| formula | symmetry | case | theory | remark | surface energy [J/m2] |
|---|---|---|---|---|---|
| RuNiGeSi | P21, no. 4 | (001) face, 13.9 Å slab | PBE | doubtful: it includes the strain energy of another functional's geometry | 1.82 |
| Co2NiSi6 | P-3m1, no. 164 | (11-20) face, 5.7 Å slab | rev-vdW-DF2 | doubtful: it includes the strain energy of another functional's geometry | 1.84 |
| TaW6 | Fmmm | (010) surface, 11.2 Å film | r2SCAN | - | 3.42 |
| zinc blende InN | - | (110) face, 10.7 Å slab | PBE+D4 | doubtful: it includes the strain energy of another functional's geometry | 1.57 |